{"compound": "La2NiZnSi2", "space_group": "Pmm2", "method": "DFT-r2SCAN", "electronic density of states near the Fermi level (within about 0.2 eV) [states/eV per atom]": 0.665, "ħω_p (directional average) [eV]": 2.602, "orientationally averaged ρλ figure of merit [10⁻¹⁶ Ω m²]": 23.69}
{"compound": "RbCsPtF6", "space_group": "P312", "method": "DFT-PBEsol", "stiffness matrix element C33 [GPa]": 11.52, "stiffness matrix element C44 [GPa]": 2.80, "Poisson's ratio (Hill)": 0.379, "longitudinal sound speed in the polycrystalline material [km s⁻¹]": 2.005, "shear sound speed (polycrystalline) [km s⁻¹]": 0.885, "Debye characteristic temperature from elastic data [K]": 105.6}
{"compound": "CdHg3TeSe3", "space_group": "Cm", "method": "Stillinger-Weber (force field)", "shear sound speed (polycrystalline) [km s⁻¹]": 1.609, "Debye characteristic temperature from elastic data [K]": 173.9}
{"compound": "CoPdCu", "space_group": "Imm2", "method": "MACE-MPA-0 (machine-learned potential)", "volume per atom [A^3/atom]": 13.0}